crystal  system  method  remark  result
non-crystalline Al2O3 with 7.2 surface OH groups per square nanometer  bis(ethylcyclopentadienyl)ruthenium adsorbed on a full inhibitor layer of aniline (bound by aniline + OH* → C6H6N* + H2O; 4.5 per nm²), less one molecule per cell,, surface cell area 1.11 nm²  transition-state theory on HSE06-D3(BJ)//r2SCAN+rVV10  not checked against measurements; crowded by its periodic images; one patch of a glass that a learned potential made; the slab has a lower form; with estimated vibrations  Arrhenius desorption activation energy of the intact molecule at 250 °C 0.68 eV; log10 of the molecular desorption rate constant in s⁻¹ at 150 °C 10.1; log10 of the molecular desorption rate constant in s⁻¹ at 250 °C 11.7; log10 of the molecular desorption rate constant in s⁻¹ at 350 °C 12.7
pristine C54-TiSi2(001)  HfCl4 adsorbed on a full inhibitor layer of pyridine (bound by pyridine → C5H4N* + H*; 3.8 per nm²), less one molecule per cell,, surface cell area 1.57 nm²  transition-state theory on r2SCAN+rVV10  not checked against measurements; the slab has a lower form; with estimated vibrations  Arrhenius desorption activation energy of the intact molecule at 250 °C 0.87 eV; log10 of the desorption prefactor of the molecularly adsorbed species in s⁻¹ at 250 °C 17.6; log10 of the molecular desorption rate constant in s⁻¹ at 150 °C 7.3; log10 of the molecular desorption rate constant in s⁻¹ at 250 °C 9.3; log10 of the molecular desorption rate constant in s⁻¹ at 350 °C 10.6